compound & symmetry & functional & result \\
\hline
C12H24CdN10O10 & P-1, #2 & r2SCAN+rVV10 & first-order pressure coefficient of the electronic gap -120 meV/GPa; calculated band-gap deformation potential dE_g/d ln V 1.90 eV; calculated direct band gap deformation potential ∂E_g,dir/∂ln V 1.94 eV; bulk modulus B 15.8 GPa \\
RbP5 & Pmc21 & r2SCAN+rVV10 & first-order pressure coefficient of the electronic gap -27.6 meV/GPa; calculated band-gap deformation potential dE_g/d ln V 0.64 eV; calculated direct band gap deformation potential ∂E_g,dir/∂ln V -0.13 eV; bulk modulus B 23.3 GPa \\
SrAgBiF6 & P4_2nm, #102 & r2SCAN meta-GGA & first-order pressure coefficient of the electronic gap -71.5 meV/GPa; calculated band-gap deformation potential dE_g/d ln V 3.65 eV; calculated direct band gap deformation potential ∂E_g,dir/∂ln V 3.81 eV; bulk modulus B 51.1 GPa \\
bismuth pyrostannate (Bi2Sn2O7) & Cc, #9 & r2SCAN meta-GGA & first-order pressure coefficient of the electronic gap 4.8 meV/GPa; calculated band-gap deformation potential dE_g/d ln V -0.55 eV; bulk modulus B 116 GPa \\
ordered CuIn0.5Al0.5Te2 & I-42m, #121 & r2SCAN+rVV10 & first-order pressure coefficient of the electronic gap 44.7 meV/GPa; calculated band-gap deformation potential dE_g/d ln V -2.49 eV; calculated direct band gap deformation potential ∂E_g,dir/∂ln V -3.47 eV; bulk modulus B 55.8 GPa \\
CsBi5S8 & C2/m, #12 & r2SCAN+rVV10 & first-order pressure coefficient of the electronic gap 39.8 meV/GPa; calculated band-gap deformation potential dE_g/d ln V -1.30 eV; calculated direct band gap deformation potential ∂E_g,dir/∂ln V 1.55 eV; bulk modulus B 32.8 GPa \\
C8H24MnN2Se10Sn4 & I-4 & r2SCAN+rVV10 & first-order pressure coefficient of the electronic gap -67.0 meV/GPa; calculated band-gap deformation potential dE_g/d ln V 0.98 eV; calculated direct band gap deformation potential ∂E_g,dir/∂ln V 0.98 eV; relative change in magnetic moment per unit volumetric strain, (dM/M)/(dV/V) 0.01; bulk modulus B 14.6 GPa \\
P2Se & Cm, #8 & r2SCAN+rVV10 & first-order pressure coefficient of the electronic gap -252 meV/GPa; calculated band-gap deformation potential dE_g/d ln V 3.60 eV; calculated direct band gap deformation potential ∂E_g,dir/∂ln V 2.93 eV; bulk modulus B 14.3 GPa \\
Cd4Be3Si3O12S & P-43n, #218 & r2SCAN meta-GGA & first-order pressure coefficient of the electronic gap 40.9 meV/GPa; calculated band-gap deformation potential dE_g/d ln V -5.05 eV; calculated direct band gap deformation potential ∂E_g,dir/∂ln V -5.27 eV; bulk modulus B 123 GPa \\
BaSr2MgSe4 & Cmcm, #63 & r2SCAN+rVV10 & first-order pressure coefficient of the electronic gap -34.7 meV/GPa; calculated band-gap deformation potential dE_g/d ln V 1.46 eV; calculated direct band gap deformation potential ∂E_g,dir/∂ln V 1.15 eV; bulk modulus B 42.1 GPa \\
ScTaPt2Sn2 & Pmn21 & r2SCAN meta-GGA & first-order pressure coefficient of the electronic gap 1.6 meV/GPa; calculated band-gap deformation potential dE_g/d ln V -0.23 eV; calculated direct band gap deformation potential ∂E_g,dir/∂ln V -0.69 eV; bulk modulus B 147 GPa \\
BiIn2RuO8 & Cmmm & r2SCAN meta-GGA & first-order pressure coefficient of the electronic gap 0.7 meV/GPa; calculated band-gap deformation potential dE_g/d ln V -0.12 eV; calculated direct band gap deformation potential ∂E_g,dir/∂ln V -0.14 eV; relative change in magnetic moment per unit volumetric strain, (dM/M)/(dV/V) 1.07; bulk modulus B 168 GPa \\
Ba3(CO3)Cl4 & Pnma, #62 & r2SCAN meta-GGA & first-order pressure coefficient of the electronic gap -7.7 meV/GPa; calculated band-gap deformation potential dE_g/d ln V 0.26 eV; calculated direct band gap deformation potential ∂E_g,dir/∂ln V 0.20 eV; bulk modulus B 33.9 GPa \\
Bi2HfS5 & Cmcm, #63 & r2SCAN+rVV10 & first-order pressure coefficient of the electronic gap -78.7 meV/GPa; calculated band-gap deformation potential dE_g/d ln V 3.84 eV; calculated direct band gap deformation potential ∂E_g,dir/∂ln V 2.17 eV; bulk modulus B 48.8 GPa \\
Cs2Th(AsO4)2 & I4_1/amd, #141 & r2SCAN meta-GGA & first-order pressure coefficient of the electronic gap 35.6 meV/GPa; calculated band-gap deformation potential dE_g/d ln V -2.47 eV; bulk modulus B 69.6 GPa \\
Ag3MnF7 & Cm & r2SCAN+U & first-order pressure coefficient of the electronic gap 4.8 meV/GPa; calculated band-gap deformation potential dE_g/d ln V -0.26 eV; calculated direct band gap deformation potential ∂E_g,dir/∂ln V 0.41 eV; relative change in magnetic moment per unit volumetric strain, (dM/M)/(dV/V) 0.01; bulk modulus B 55.1 GPa \\
Bi4Ti3O12 & C2/m & r2SCAN meta-GGA & first-order pressure coefficient of the electronic gap 26.0 meV/GPa; calculated band-gap deformation potential dE_g/d ln V -2.08 eV; calculated direct band gap deformation potential ∂E_g,dir/∂ln V -2.38 eV; bulk modulus B 79.9 GPa \\
Na2BSO4F3 & P-1 & r2SCAN meta-GGA & first-order pressure coefficient of the electronic gap 145 meV/GPa; calculated band-gap deformation potential dE_g/d ln V -3.92 eV; calculated direct band gap deformation potential ∂E_g,dir/∂ln V -4.50 eV; bulk modulus B 27.1 GPa \\
Sr2SnSe3 & Immm & r2SCAN+rVV10 & first-order pressure coefficient of the electronic gap -35.4 meV/GPa; calculated band-gap deformation potential dE_g/d ln V 1.74 eV; calculated direct band gap deformation potential ∂E_g,dir/∂ln V 1.18 eV; bulk modulus B 49.2 GPa \\
AsPO5 & P212121 & r2SCAN meta-GGA & first-order pressure coefficient of the electronic gap 121 meV/GPa; calculated band-gap deformation potential dE_g/d ln V -13.7 eV; bulk modulus B 113 GPa \\
V2CoIrSi2 & Pm & r2SCAN meta-GGA & first-order pressure coefficient of the electronic gap -5.2 meV/GPa; calculated band-gap deformation potential dE_g/d ln V 1.10 eV; calculated direct band gap deformation potential ∂E_g,dir/∂ln V 0.80 eV; bulk modulus B 211 GPa \\
BaGa2B2O7 & Cmcm, #63 & r2SCAN meta-GGA & first-order pressure coefficient of the electronic gap 51.9 meV/GPa; calculated band-gap deformation potential dE_g/d ln V -4.44 eV; calculated direct band gap deformation potential ∂E_g,dir/∂ln V -4.25 eV; bulk modulus B 85.6 GPa \\
Cs2GeS4 & C2/m, #12 & r2SCAN+rVV10 & first-order pressure coefficient of the electronic gap -91.5 meV/GPa; calculated band-gap deformation potential dE_g/d ln V 1.66 eV; calculated direct band gap deformation potential ∂E_g,dir/∂ln V 1.56 eV; bulk modulus B 18.1 GPa \\
CaZnOSe & Cmc2_1, #36 & r2SCAN meta-GGA & first-order pressure coefficient of the electronic gap 61.6 meV/GPa; calculated band-gap deformation potential dE_g/d ln V -4.26 eV; calculated direct band gap deformation potential ∂E_g,dir/∂ln V -4.26 eV; bulk modulus B 69.2 GPa \\
BaAu2GeSe2S2 & C2 & r2SCAN+rVV10 & first-order pressure coefficient of the electronic gap -138 meV/GPa; calculated band-gap deformation potential dE_g/d ln V 4.65 eV; calculated direct band gap deformation potential ∂E_g,dir/∂ln V 5.21 eV; bulk modulus B 33.7 GPa \\
cobalt hydroxybromide (Co2(OH)3Br) & C2/m, #12 & r2SCAN+U & first-order pressure coefficient of the electronic gap -21.9 meV/GPa; calculated band-gap deformation potential dE_g/d ln V 1.35 eV; calculated direct band gap deformation potential ∂E_g,dir/∂ln V 1.28 eV; relative change in magnetic moment per unit volumetric strain, (dM/M)/(dV/V) 0.03; bulk modulus B 61.5 GPa \\
lead tetraborate (PbB4O7) & Pmn2_1, #31 & r2SCAN meta-GGA & first-order pressure coefficient of the electronic gap 16.0 meV/GPa; calculated band-gap deformation potential dE_g/d ln V -2.53 eV; calculated direct band gap deformation potential ∂E_g,dir/∂ln V -4.26 eV; bulk modulus B 159 GPa \\
BaMgF6 & C2/m, #12 & r2SCAN meta-GGA & first-order pressure coefficient of the electronic gap -37.7 meV/GPa; calculated band-gap deformation potential dE_g/d ln V 2.05 eV; calculated direct band gap deformation potential ∂E_g,dir/∂ln V 0.65 eV; relative change in magnetic moment per unit volumetric strain, (dM/M)/(dV/V) 0.03; bulk modulus B 54.4 GPa \\
Ag2PdGaF6 & P-1, #2 & r2SCAN meta-GGA & first-order pressure coefficient of the electronic gap 4.4 meV/GPa; calculated band-gap deformation potential dE_g/d ln V -0.29 eV; calculated direct band gap deformation potential ∂E_g,dir/∂ln V -0.66 eV; relative change in magnetic moment per unit volumetric strain, (dM/M)/(dV/V) 0.06; bulk modulus B 66.1 GPa \\
BaGe3Se4 & Pm, #6 & r2SCAN+rVV10 & first-order pressure coefficient of the electronic gap -24.2 meV/GPa; calculated band-gap deformation potential dE_g/d ln V 0.80 eV; calculated direct band gap deformation potential ∂E_g,dir/∂ln V 0.80 eV; bulk modulus B 33.1 GPa \\
WMo2Te4Se2 & P3m1, #156 & r2SCAN+rVV10 & first-order pressure coefficient of the electronic gap 37.9 meV/GPa; calculated band-gap deformation potential dE_g/d ln V -1.20 eV; calculated direct band gap deformation potential ∂E_g,dir/∂ln V -1.20 eV; bulk modulus B 31.6 GPa \\
SrSc2Te4 & Cmcm, #63 & r2SCAN+rVV10 & first-order pressure coefficient of the electronic gap -70.3 meV/GPa; calculated band-gap deformation potential dE_g/d ln V 3.47 eV; calculated direct band gap deformation potential ∂E_g,dir/∂ln V 1.90 eV; bulk modulus B 49.3 GPa \\